DFT results

1. Cu2ZnBr4 [P-42m]: revTPSS ΔH_f -0.47 eV atom⁻¹
2. MnPt2 [Immm]: RPA@PBEsol (remark: not the ground state; doubtful: it includes the strain energy of another functional's geometry) ΔH_f -0.36 eV atom⁻¹
3. FrRbAg2Te2 [P-3m1]: TPSS ΔH_f -0.60 eV atom⁻¹
4. Hf3ScP4 [P3m1]: TM ΔH_f -1.40 eV atom⁻¹
5. rocksalt GaSb: r2SCAN meta-GGA ΔH_f 0.06 eV atom⁻¹ [experiment: GaSb (F-43m): formation enthalpy = -0.217 eV/atom (298 K)]
6. TiTaAl6 [P4/mmm]: MS2 (remark: doubtful: it includes the strain energy of another functional's geometry) ΔH_f -0.36 eV atom⁻¹
7. YCuZnAl2 [I4mm]: r2SCAN meta-GGA ΔH_f -0.49 eV atom⁻¹
8. ordered TiAgIn0.5Ga0.5 [P-6m2]: DFT (PBEsol) ΔH_f -0.13 eV atom⁻¹
9. ScInAlN3 [P-3m1]: PET-OMAD-S (machine-learned potential) ΔH_f -1.02 eV atom⁻¹
10. Eu2Pd3 [Immm]: DFT (PBEsol) ΔH_f -0.69 eV atom⁻¹
11. RuNi4 [R-3m]: HSE06 hybrid DFT (remark: doubtful: the cell isn't fully relaxed) ΔH_f 0.04 eV atom⁻¹
12. YMoC2 [P6_3/mmc]: r2SCAN meta-GGA ΔH_f -0.32 eV atom⁻¹
13. Mn5Rh [P-62m]: DFT (PBEsol) ΔH_f -0.05 eV atom⁻¹
14. GaAlNP [P3m1]: HSE06 hybrid DFT ΔH_f -0.55 eV atom⁻¹
15. SrSeO4 [I41/amd]: r2SCAN meta-GGA ΔH_f -1.83 eV atom⁻¹ [experiment: SrSeO4 (P21/c): formation enthalpy = -1143 kJ/mol (298 K)]
16. ScGeSbSe4 [R3m]: rVV10 ΔH_f -0.75 eV atom⁻¹